r2SCAN+D3(BJ) run on rhombohedral BiSnCu (R-3m, no. 166), on the lattice of NiSnBi finished: density of states within about 0.2 eV of the Fermi energy = 0.400 states/eV per atom
HSE12s run on tetragonal Ni4Pt3Mn (P4/mmm, no. 123), -1% biaxial strain in the (001) plane (remark: not the ground state) finished: density of states within about 0.2 eV of the Fermi energy = 0.305 states/eV per atom, spin polarization ratio near the Fermi energy = -34.68 %, largest atomic spin magnetic moment = 4.076 Bohr magnetons
SCAN run on tetragonal IrBaGe (P4/nmm, no. 129) finished: density of states within about 0.2 eV of the Fermi energy = 0.617 states/eV per atom
PBEsol run on monoclinic Cu2Sc3Si4 (C2/m, no. 12) finished: density of states within about 0.2 eV of the Fermi energy = 0.293 states/eV per atom
SG4 run on hexagonal CoSc3Hf3Sb2 (P-62m, no. 189) finished: density of states within about 0.2 eV of the Fermi energy = 1.275 states/eV per atom, Voigt–Reuss–Hill shear modulus = 51.16 GPa, isotropic Young's modulus in the Voigt–Reuss–Hill (VRH) scheme = 131.3 GPa, single-crystal elastic constant C11 = 175.1 GPa, single-crystal elastic constant C12 = 87.05 GPa, single-crystal elastic constant C13 = 70.90 GPa
r2SCAN run on Sc5Ag4Al (P4/mmm), +1.5% biaxial strain in the (100) plane finished: density of states within about 0.2 eV of the Fermi energy = 0.650 states/eV per atom, elastic strain energy = 2.038 meV atom⁻¹, direction-averaged in-plane stress σip (positive for tension) = 1.255 GPa
HSE06 run on hexagonal Ni2Ge (P63/mmc, no. 194) finished: density of states within about 0.2 eV of the Fermi energy = 0.363 states/eV per atom
HSE06 run on monoclinic CuAu3Re (C2/c, no. 15), -1% biaxial strain in the (100) plane finished: density of states within about 0.2 eV of the Fermi energy = 0.275 states/eV per atom, spin polarization ratio near the Fermi energy = 20.92 %, largest atomic spin magnetic moment = 2.314 Bohr magnetons
PBEsol run on orthorhombic Cu3SrO4 (Cmmm, no. 65) finished: density of states within about 0.2 eV of the Fermi energy = 0.306 states/eV per atom, spin polarization ratio near the Fermi energy = 2.28 %, Voigt–Reuss–Hill shear modulus = 40.29 GPa, isotropic Young's modulus in the Voigt–Reuss–Hill (VRH) scheme = 105.8 GPa, largest atomic spin magnetic moment = 0.223 Bohr magnetons, ν (Hill average) = 0.313
vdW-DF-cx run on Pd7Al3 (C2/m) finished: density of states within about 0.2 eV of the Fermi energy = 0.295 states/eV per atom
PBEsol+SOC run on orthorhombic FeUSe3 (Cmcm, no. 63) (remark: doubtful) finished: density of states within about 0.2 eV of the Fermi energy = 1.754 states/eV per atom, largest atomic spin magnetic moment = 1.604 Bohr magnetons, maximum on-site orbital magnetic moment (absolute value) = 2.304 Bohr magnetons
rMS-RPBEl run on orthorhombic MoTi4Si3 (Cmmm, no. 65), at 2 GPa finished: density of states within about 0.2 eV of the Fermi energy = 0.833 states/eV per atom
PBEsol run on orthorhombic AlCuZr (Imma, no. 74) finished: density of states within about 0.2 eV of the Fermi energy = 1.147 states/eV per atom
HSEsol run on orthorhombic Zn2BaSi (Cmcm, no. 63) finished: density of states within about 0.2 eV of the Fermi energy = 0.193 states/eV per atom, relative total energy (R3m phase taken as zero) = -50.65 meV atom⁻¹
v2-sregTM run on rhombohedral Zr5N4 (R-3m, no. 166) finished: density of states within about 0.2 eV of the Fermi energy = 0.498 states/eV per atom
r2SCAN run on Sr2CoPd3Al4 (P-4m2) finished: density of states within about 0.2 eV of the Fermi energy = 0.477 states/eV per atom, spin polarization ratio near the Fermi energy = 4.86 %, largest atomic spin magnetic moment = 1.494 Bohr magnetons